{"formula": "Ni₂P₂Ta", "sg": "#164", "case": "(112̄0) surface, thickness t = 14.6 Å", "xc": "GGA-PBEsol", "work function [eV]": 4.83}
{"formula": "LaCoGe2", "case": "(001) film, about 8 Å thick, with Ni for the outermost Co", "xc": "GGA-PBEsol", "work function [eV]": 3.95}
{"formula": "Au₄Cu₅Zn", "case": "(100) surface slab, about 13 Å thick, orientation given in the ordered crystal's axes, with silver in place of the outermost gold", "xc": "GGA-PBEsol", "work function [eV]": 4.43}
{"formula": "BaCaF₂", "sg": "#166", "case": "(101̄0) surface, thickness t = 6.3 Å", "xc": "r2SCAN+SOC", "remark": "doubtful", "work function [eV]": 2.34}
{"formula": "HfZn₅Zr₄", "sg": "#123", "case": "(110) surface, thickness t = 7.0 Å", "xc": "SOGGA", "work function [eV]": 4.09}
{"formula": "Au₃CuNi₂Sn₆", "sg": "#162", "case": "(112̄0) surface, thickness t = 3.6 Å", "xc": "HSE12", "work function [eV]": 4.67}
{"formula": "AgPt₈", "sg": "#139", "case": "(100) surface, thickness t = 10.1 Å", "xc": "GGA-PBEsol", "work function [eV]": 5.64}
{"formula": "AuFeSb₄", "sg": "#10", "case": "(110) surface, thickness t = 6.3 Å", "xc": "GGA-PBEsol", "work function [eV]": 4.42}
{"formula": "Pt2ZnGa2", "case": "(100) film, about 14 Å thick (on the ordered crystal's own axes), with Sn for the outermost Ga", "xc": "GGA-PBEsol", "work function [eV]": 4.76}
{"formula": "PdRh", "sg": "#164", "case": "(101̄0) surface, thickness t = 9.4 Å", "xc": "TM", "work function [eV]": 5.12}
{"formula": "Mo₃V", "sg": "#225", "case": "(110) surface, thickness t = 6.5 Å", "xc": "GGA-PBEsol", "work function [eV]": 4.83}
{"formula": "GaNTi₃", "sg": "#127", "case": "(100) surface, thickness t = 14.1 Å", "xc": "r²SCAN", "work function [eV]": 2.65}